Task: estimate the DFT (r2SCAN) result for neutral antisite cobalt on the gallium sublattice in Fe3Co3Ga2 (Pmmm) (32-atom cell).
Answer: mean outward shift of the defect site's first shell of neighbours -0.047 Å and largest shift of a host atom 0.067 Å